Calculations on gaseous Ir(NH2)2⁻ (anion of: diamidoiridium) with ωB97M-V//ωB97X-D3(BJ) yield a ground-state spin multiplicity (2S + 1) of 1.
Calculations on aqueous-phase [Pb(HO2)(OH)(H2O)2] (distorted seesaw, singlet, ligand bound by 1 O, protonated at O; ligand, in any protonation state: peroxide) with B3LYP-D4/C-PCM with no outer waters yield a Pb–O(ligand) bond length of 2.328 Å, a Pb–O(hydroxo) bond length of 2.278 Å, a shortest Pb–O(aqua) bond length of 2.648 Å and a longest Pb–O(aqua) distance of 2.702 Å.
Calculations on an In atom (with a share of the trapped electrons; neighbours O at 2.12, 2.15, 2.19 and 2.29 Å; nearest metal Ga at 2.53 Å; 1.76 Å from the defect) at an O vacancy holding one H (charge -1; as H on metal; the missing O was bonded to 1 In, 2 Ga and 1 Zn; nearest metals Ga at 1.6 Å, In at 1.8 Å, Ga at 2.1 Å, Zn at 2.6 Å and Zn at 3.6 Å) in amorphous In-Ga-Zn oxide (In:Ga:Zn = 1:2:1) with r2SCAN ΔSCF (remark: not checked against measurements; a learned potential made the glass; metals trap two of the electrons, and in HSE06 such forms are almost never as stable as charge +1; without the cell's charged background, about 0.2 eV higher per unit of positive charge) yield a XPS chemical shift ΔEb of the In 3d level relative to its mean in the defect-free film of -0.86 eV.
With HSE06-D3(BJ)//r2SCAN+rVV10, we obtain for the reaction [C7H5O2]* + Ru(EtCp)2 → EtCp* + [C7H5O2]Ru(EtCp) (Ru(EtCp)2 = bis(ethylcyclopentadienyl)ruthenium) at a full inhibitor layer of benzoic acid (bound by PhCOOH + NH2* → C7H5O2* + NH3; 4.3 per nm²) on NH2/NH-terminated amorphous Si3N4 (4.3 NH2/nm², 4.3 NH/nm²) (slab cell with a surface area of 1.16 nm²) (remark: not checked against measurements; from a constrained structure, not a true saddle; its edge-sharing tetrahedra may be unusually reactive; one patch of a glass that a learned potential made; the slab has a lower form) a transition-state energy relative to the separated reactants of 10.33 eV and an activation barrier from the adsorbed state of 11.08 eV.
Calculations on a Zn atom (bonded to 4 O; 2.46 Å from the defect) at interstitial H (charge -1; as a hydroxyl; nearest metals Ga at 2.4 Å, Zn at 2.5 Å, In at 2.5 Å, Zn at 3.0 Å and In at 3.0 Å) in underdense amorphous InGaZnO4 of density 4.75 g/cm³ with HSE06 on r2SCAN geometries (remark: such values missed their lab check; a learned potential made the glass; it may ionize in a larger cell; metals trap two of the electrons, and in HSE06 such forms are almost never as stable as charge +1) yield a ⁶⁷Zn quadrupolar coupling constant C_Q of 21.2 MHz.
Calculations on Pca2₁ HfO2 (epitaxially strained to the (011) plane of the polar phase at -1% biaxial strain, in its own lowest-energy orientation) with HSE06 on r2SCAN+rVV10 geometries (remark: not checked against measurements) yield a top of the occupied states relative to that of the polar orthorhombic Pca2_1 film, anion-aligned of 0.00 eV and an anion-aligned conduction band edge, with the polar Pca21 film's conduction band edge as zero of 0.00 eV.
With LAK on r2SCAN geometries, we obtain for 1.5×10²¹ cm⁻³ Ga-doped Si3Ge (P-4m2 host, Si-site dopant fraction 4.17%) (ordered alloy, periodic array of neutral dopants, site beside 2 Si and 2 Ge, at the undoped r2SCAN lattice, site symmetry mm2, no spin-orbit coupling) (remark: not checked against measurements; another form is close in energy, and other methods may prefer it) a v_doped/v_undoped (band velocity at the Fermi surface, supercell folding corrected) of 1.01, a Fermi-surface spectral weight of the unfolded band of 78 %, a fraction of the band's weight on gallium at the Fermi surface of 9.5 % and a projected weight of the undoped band on the atom to be replaced, at the Fermi surface of 2.8 %.
With HSE06, we obtain for H_i near the a-SiO2/a-InGaZnO4 interface (d = 3.5 Å from interface 1 into a-InGaZnO4, bonding: 1 O (q = +1), 1 Ga (q = -1), EF = VBM of a-InGaZnO4, reference: molecular H2) (remark: one site in one model; not checked against measurements) a ΔEf, charge state +1 of -3.35 eV.